According to DFT-PBEsol, the Zn2MgS2Se(11-20) surface (P3m1) (3.9 Å film) has a surface energy σ of 0.40 J/m^2.
At the revPBE+D3(BJ) level, the (001) facet of BaSi (barium monosilicide) (Cmcm) (10.2 Å film) shows a density of electronic states g(E) within roughly 0.2 eV on either side of the Fermi level of 0.699 states/eV per atom.
At the DFT-r2SCAN level, a Sb atom occupying a vanadium lattice site in Nb2VCN2 (P-6m2) (1 in 4) shows a cell length a of 2.965 angstrom, a cell length c of 8.466 angstrom, a mean distance between the dopant and its 6 nearest neighbours of 2.281 angstrom and a volume change per atom of 3.945 %.
According to rev-vdW-DF2, a neutral V vacancy in MoVTe4 (P-6m2) (24-atom cell, from the pure elements) has a defect formation enthalpy ΔHf of 2.01 eV.